Calculations on a Ba-on-K substitution (Ba_K) in tetragonal K2LiScCl6 (I4/m, tetragonal) (1/10 substitution) with r2SCAN+rVV10 yield a substitution energy E_sub of -0.7 eV. Calculations on a Sb-on-Sn substitution (Sb_Sn) in rhombohedral tin carbide (SnC) (R-3m, rhombohedral) (1/14 substitution) with BLYP (remark: doubtful: it includes the strain energy of another functional's geometry) yield a substitution energy E_sub of 1.1 eV. Calculations on a Sr-on-Ta substitution (Sr_Ta) in beta-ditantalum nitride (1/18 substitution) with r2SCAN meta-GGA yield a substitution energy E_sub of 3.6 eV. Calculations on an Au-on-Pd substitution (Au_Pd) in rhombohedral PtPd3Ga4 (R3, rhombohedral) (1/12 substitution) with DFT-LDA (remark: doubtful: it includes the strain energy of another functional's geometry) yield a substitution energy E_sub of 0.8 eV. Calculations on a Mn-on-Mg substitution (Mn_Mg) in β-NaFeO2-type magnesium silicon nitride (1/8 substitution) with r2SCAN meta-GGA yield a substitution energy E_sub of 1.4 eV. Calculations on a Ti-on-Bi substitution (Ti_Bi) in triclinic Zn2BiVO6 (P-1, triclinic) (1/4 substitution) with r2SCAN meta-GGA yield a substitution energy E_sub of -3.4 eV. Calculations on a Re-on-Zn substitution (Re_Zn) in cubic zinc telluride (1/16 substitution) with r2SCAN meta-GGA yield a substitution energy E_sub of 4.8 eV. Calculations on In substituting for Ge in Co2Ge (P4/nmm) (1 in 8) with GGA-PBEsol yield a substitution energy E_sub of 1.4 eV. With r2SCAN+rVV10, we obtain for a Be-on-Ni substitution (Be_Ni) in cubic Ni3In (Pm-3m, cubic) (1/24 substitution) (remark: doubtful: it includes the strain energy of another functional's geometry) a substitution energy E_sub of 0.0 eV. Calculations on a C-on-O substitution (C_O) (next to 2 Sb) in trigonal Ba3AlSb2O9 (P-3m1, trigonal) (1/18 substitution) with MACE-MPA-0 (machine-learned potential) yield a substitution energy E_sub of 6.6 eV. With HSE06 hybrid DFT, we obtain for a Pb-on-Ga substitution (Pb_Ga) (site 2 of 2) in monoclinic Ga2Al3BAs6 (Pm, monoclinic) (1/4 substitution) (remark: doubtful: it includes the strain energy of another functional's geometry) a substitution energy E_sub of 2.3 eV. With r2SCAN+rVV10, we obtain for Cd substituting for Ga in Zn2GaNO2 (Cmc21) (1 in 6) a substitution energy E_sub of 4.0 eV. Calculations on V substituting for Ti in Ag3TiF7 (R3m) (1 in 4) with r2SCAN meta-GGA yield a substitution energy E_sub of 3.0 eV. With DFT-LDA, we obtain for a Ta-on-Ti substitution (Ta_Ti) in tetragonal Ti4CrGa3 (I4/mmm, tetragonal) (1/16 substitution) (remark: doubtful: it includes the strain energy of another functional's geometry) a substitution energy E_sub of 0.7 eV. Calculations on Nb substituting for Ti in Hf2ZrTiO8 (P-42m) (1 in 4) with rev-vdW-DF2 (remark: doubtful: it includes the strain energy of another functional's geometry) yield a substitution energy E_sub of 2.6 eV. Calculations on a Sb-on-Te substitution (Sb_Te) (site 4 of 6) in monoclinic Ge3Bi2Te6 (Cm, monoclinic) (1/18 substitution) with r2SCAN meta-GGA (remark: doubtful: it includes the strain energy of another functional's geometry) yield a substitution energy E_sub of 0.5 eV. With rVV10, we obtain for P substituting for Te (site 2 of 3) in Sb4Te3 (C2/m) (1 in 18) a substitution energy E_sub of 0.7 eV. Calculations on a Mo-on-Sc substitution (Mo_Sc) (11-fold site) in trigonal Sc6RuTe2 (P31m, trigonal) (1/18 substitution) with r2SCAN+SOC (remark: doubtful: it includes the strain energy of another functional's geometry) yield a substitution energy E_sub of 2.1 eV. With vdW-DF-C09, we obtain for a Pb-on-Sb substitution (Pb_Sb) (site 2 of 4) in trigonal Bi2Sb4Te9 (P3m1, trigonal) (1/12 substitution) a substitution energy E_sub of -0.2 eV. With SevenNet-l3i5+D3(BJ) (machine-learned potential), we obtain for a N-on-O substitution (N_O) in rhombohedral BaB2PbO6 (R-3, rhombohedral) (1/24 substitution) a substitution energy E_sub of 4.7 eV. With r2SCAN meta-GGA, we obtain for Sb substituting for W in WAl12 (Im-3) (1 in 4) (remark: doubtful) a substitution energy E_sub of 3.6 eV. Calculations on a Ru-on-Co substitution (Ru_Co) in hexagonal MnCoGe (P6_3/mmc, hexagonal) (1/12 substitution) with r2SCAN meta-GGA (remark: doubtful) yield a substitution energy E_sub of 0.0 eV. With GGA-PBEsol, we obtain for a P-on-O substitution (P_O) in anatase (titanium dioxide) (1/20 substitution) a substitution energy E_sub of 7.2 eV. With GGA-PBEsol, we obtain for Cd substituting for In in Y3InO (Pm-3m) (1 in 8) a substitution energy E_sub of 0.4 eV. With MACE-MPA-0 (machine-learned potential), we obtain for Ni substituting for Co (12-fold site) in CrCo5As (P4/mmm) (1 in 20) a substitution energy E_sub of -0.1 eV. With SG4, we obtain for an Ag-on-Al substitution (Ag_Al) in hexagonal aluminum diboride (AlB2) (P6/mmm, hexagonal) (1/24 substitution) (remark: doubtful) a substitution energy E_sub of 1.9 eV. With r2SCAN+SOC, we obtain for a Zn-on-In substitution (Zn_In) in hexagonal Sc4InC2S (P-6m2, hexagonal) (1/4 substitution) a substitution energy E_sub of 1.1 eV. With HSE06 hybrid DFT, we obtain for an As-on-S substitution (As_S) in tetragonal SrLa2S2F4 (I4/mmm, tetragonal) (1/8 substitution) a substitution energy E_sub of 3.4 eV. With GGA-PBEsol, we obtain for a Hf-on-vanadium substitution (Hf_V) in tetragonal Ta2VSi2 (P4/mbm, tetragonal) (1/6 substitution) a substitution energy E_sub of -0.2 eV. Calculations on a Ge-on-Sn substitution (Ge_Sn) in rhombohedral Sc4Au3Sn (R-3m, rhombohedral) (1/4 substitution) with MS-B86bl (remark: doubtful: it includes the strain energy of another functional's geometry) yield a substitution energy E_sub of -0.3 eV. With SCAN, we obtain for a Zn-on-Al substitution (Zn_Al) (site 2 of 4) in kyanite (Al2SiO5) (1/8 substitution) (remark: doubtful: it includes the strain energy of another functional's geometry) a substitution energy E_sub of 6.6 eV. With HSE06 hybrid DFT, we obtain for a Li-on-Mg substitution (Li_Mg) in tetragonal Sr2MgIr4Ge3 (P-4m2, tetragonal) (1/4 substitution) a substitution energy E_sub of 0.3 eV.